Simulation summary

Q: What does HSE06 give for interstitial O near the interface of SiO2 on Si0.5Ge0.5(001) strained to Si (1.7 Å into the Si0.5Ge0.5 from interface 1, bonded to 2 Si at charge 0, bonded to 3 Si at charge -2) (remark: one site in one model; one charge is only metastable; its depth differs with its charge; this method missed its lab check; includes rebonding)?
A: The mass-weighted distortion ΔQ (0/-2) is 18.0 amu^½ Å.

Task: estimate the rev-vdW-DF2//r²SCAN+rVV10 result for the removal of one surface atom as GeO(g) on Ge(110), with one H on each top Ge atom, after adsorbing 26.5 O per nm² (1.36 nm² cell) (remark: not checked against measurements; a rebuilt layer, which a real surface needn't reach; an upper bound).
Answer: removal energy at the easiest site found, with any ligands taken from the surface 2.29 eV

Task: estimate the HSE06 result for the Ca_Hf–W_Hf pair in monoclinic hafnium oxide (charge +1, spin 1/2, about C1 symmetry, nucleus: Ca with 7 O at 2.22 to 2.43 Å, part of the defect, 2.27 Å from the atom with the most spin) (remark: this charge is never the stable one; the isotropic part lacks core polarization).
Answer: a_iso for calcium-43 0.69 MHz and anisotropic ⁴³Ca hyperfine constant b (A∥ = a + 2b) -0.56 MHz

Task: estimate the HSE06 result for N on Si's site with added H near the interface of pseudomorphic Si0.5Ge0.5 on Si(001) (z = 3.1 Å into Si, with z = 0 at interface 1) (remark: one site in one model; not checked against measurements).
Answer: H binding energy at fixed charge state q = 0 (free-atom reference, positive = bound) 2.93 eV, binding energy relative to an isolated H atom (positive if bound) with the Fermi level at the valence band maximum of Si₀.₅Ge₀.₅ 2.93 eV, binding energy with respect to free atomic hydrogen for a mid-gap Fermi level in Si₀.₅Ge₀.₅ (positive means favourable) 2.93 eV and H binding energy E_b (free-atom reference, positive if bound, E_F at the Si₀.₅Ge₀.₅ CBM) 2.56 eV